At the WC level, Ga substituting for Nb in NbSi3C4 (P3m1) (1 in 4) (remark: doubtful: it includes the strain energy of another functional's geometry) shows a substitution energy of 0.22 eV. According to SCAN, the S_Cl defect in AsCa₃Cl₃ (Pm3̄m, No. 221) (site fraction 1/12) (remark: doubtful: it includes the strain energy of another functional's geometry) has a substitution energy of 2.26 eV. According to SCAN, the Bi_Sn defect (next to 3 Ge and 1 Sn) in Ge₂SiSn₃ (P3m1, No. 156) (site fraction 1/12) (remark: doubtful: it includes the strain energy of another functional's geometry) has a substitution energy of 0.79 eV. At the PET-OMAD-S (machine-learned potential) level, the Mo_Nb defect in NbSi₂Ti (Immm, No. 71) (site fraction 1/8) shows a substitution energy of 0.43 eV. At the GGA-PBEsol level, Au substituting for Zn in Mg2ZnO3 (P2/m) (1 in 8) shows a substitution energy of 4.90 eV. At the DFT-LDA level, B substituting for C in Hf4C3N (Pm-3m) (1 in 12) (remark: doubtful) shows a substitution energy of 1.03 eV. At the GGA-PBEsol level, the N_C defect (site 2 of 2) in 4H-CSi (site fraction 1/16) shows a substitution energy of -0.34 eV. At the rev-vdW-DF2 level, the Re_Mo defect (next to 5 S and 1 Se) in MoS₃SeW (Cm, No. 8) (site fraction 1/4) shows a substitution energy of 1.86 eV. At the SevenNet-l3i5+D3(BJ) (machine-learned potential) level, Br substituting for Cl in Cs4ZnCl6 (Im-3m) (1 in 18) shows a substitution energy of 0.18 eV. At the DFT-LDA level, As substituting for N in ScIn3N4 (P-43m) (1 in 16) (remark: doubtful: it includes the strain energy of another functional's geometry) shows a substitution energy of 1.67 eV. At the MACE-MPA-0 (machine-learned potential) level, the Ge_Bi defect in BiS₄Ta (P6̄m2, No. 187) (site fraction 1/4) (remark: doubtful: it includes the strain energy of another functional's geometry) shows a substitution energy of -0.27 eV. According to PET-OMat-S (machine-learned potential), the Ga_Ge defect (site 1 of 2) in Ge₂HfO₈Zr (C2, No. 5) (site fraction 1/4) has a substitution energy of 1.41 eV. According to PET-OMat-S (machine-learned potential), the Ga_Si defect in tetragonal Si₂W (I4/mmm, No. 139) (site fraction 1/18) has a substitution energy of 0.66 eV. At the PET-OMAD-S (machine-learned potential) level, As substituting for Ge (site 4 of 4) in Si3Ge2Sn (P3m1) (1 in 12) shows a substitution energy of 0.42 eV. At the PET-OMAD-S (machine-learned potential) level, the P_S defect (next to 3 Mo) in MoS₄Ta (P6̄m2, No. 187) (site fraction 1/36) (remark: doubtful: it includes the strain energy of another functional's geometry) shows a substitution energy of 1.35 eV. At the r²SCAN level, the N_O defect (site 1 of 9) in La₅O₉Y (Cm, No. 8) (site fraction 1/18) (remark: doubtful: it includes the strain energy of another functional's geometry) shows a substitution energy of 5.62 eV. At the r²SCAN level, the Sb_S defect (site 4 of 5) in ordered BaSe₀.₇₅S₁.₂₅ (P1, No. 1) (site fraction 1/15) shows a substitution energy of 1.84 eV. At the WC level, the Nb_Zr defect in t-O₂Zr (site fraction 1/8) (remark: doubtful: it includes the strain energy of another functional's geometry) shows a substitution energy of 3.39 eV. According to PET-OMat-S (machine-learned potential), Ga substituting for Sn in SnGeSe4 (I-4) (1 in 5) has a substitution energy of -0.11 eV. At the DFT-LDA level, Al substituting for Si (site 4 of 5) in SnSi5Ge6 (Pm) (1 in 10) (remark: doubtful: it includes the strain energy of another functional's geometry) shows a substitution energy of 0.24 eV. At the GGA-PBE level, Pt substituting for Pd in PdNiSi2 (P21/m) (1 in 8) shows a substitution energy of -0.37 eV. At the PET-OMat-S (machine-learned potential) level, the Ge_As defect in AlAsInSb (R3m, No. 160) (site fraction 1/7) shows a substitution energy of 0.74 eV. According to MACE-MPA-0 (machine-learned potential), the Sb_Ge defect in Ca₄GeN₄ (P2₁/c, No. 14) (site fraction 1/4) has a substitution energy of 1.61 eV. According to GGA-PBEsol, the Ta_Mo defect in Co₂Mo (I4₁/amd, No. 141) (-1.2% (001) epitaxial strain, dopant fraction 1/8) has a substitution energy of -0.77 eV. According to PET-MAD-S 1.6 (machine-learned potential), the N_C defect in CTa (I4/mmm, No. 139) (-1.6% (001) epitaxial strain, dopant fraction 1/16) has a substitution energy of -0.98 eV. At the PET-OMat-S+D3(BJ) (machine-learned potential) level, the S_Br defect in BrClN₂Ti₂ (Pmm2, No. 25) (site fraction 1/4) shows a substitution energy of 1.79 eV. At the PW91 level, the Se_Br defect in AgBr₂Na (R3̄m, No. 166) (site fraction 1/14) (remark: doubtful: it includes the strain energy of another functional's geometry) shows a substitution energy of 1.98 eV. According to PBE+D3, the Ca_Sr defect in cubic F₂Sr (Fm3̄m, No. 225) (site fraction 1/8) (remark: doubtful: it includes the strain energy of another functional's geometry) has a substitution energy of 0.15 eV. At the r²SCAN level, the Bi_Sn defect in MoS₄Sn (P6̄m2, No. 187) (site fraction 1/4) (remark: doubtful: it includes the strain energy of another functional's geometry) shows a substitution energy of 1.57 eV. According to GGA-PBEsol, the Si_Ga defect (site 1 of 5) in ordered GaP₀.₄As₀.₆ (Cm, No. 8) (site fraction 1/15) (remark: doubtful) has a substitution energy of 1.30 eV. According to BLYP, the Co_In defect in delafossite CuInO₂ (R3̄m, No. 166) (site fraction 1/7) (remark: doubtful: it includes the strain energy of another functional's geometry) has a substitution energy of 1.99 eV. According to MACE-MPA-0 (machine-learned potential), Te substituting for As in GaAs (I-4m2) (under -3% of biaxial strain in the (001) plane, 1 in 16) has a substitution energy of 0.40 eV.